Crystal; Space group; System; Method; Remark; Result
GaIn6N7; R-3, rhombohedral; -; GFN1-xTB (tight binding); -; "elastic tensor component C44 91.87 GPa; Poisson's ratio (Voigt–Reuss–Hill average) 0.254"
CuGaN2Ti4; P-6m2, hexagonal; neutral titanium vacancy (site 1 of 2), supercell size: 32 atoms; DFT-r2SCAN; -; "mean outward relaxation of the nearest neighbours around the defect 0.085 Å; largest atomic shift in the host crystal 0.133 Å"
Pb4SSnTe4; Cm, monoclinic; -; DFT-HSE06; doubtful; average electron effective mass 0.14 mₑ
Pd5Ta; P2/m, monoclinic; -; PBEsol+DMFT; -; theoretical energy band gap 0.00 eV
GaInRh3S2; R-3m, rhombohedral; -; PET-OMat-S (machine-learned potential); doubtful: the cell and its end members may not have kept one structure; mixing energy relative to Rh3In2S2 and Rh3Ga2S2 in the R-3m structure 2.479 meV atom⁻¹
C14 Laves phase ScTc2(10-10) surface; -; 13.5 Å slab; DFT (LDA); doubtful: it includes the strain energy of another functional's geometry; surface formation energy 2.60 J/m2
AlPt3Si4Y2; P-4m2, tetragonal; neutral nitrogen interstitial defect, 30-atom cell, μ_i = μ_i(pure element); r²SCAN-L; doubtful: it includes the strain energy of another functional's geometry; defect formation energy 0.25 eV
As2Te2TiZr; Imm2, orthorhombic; -; DFT-r2SCAN; -; "a 3.669 Å; b-axis lattice constant 5.350 Å; lattice parameter c 13.27 Å"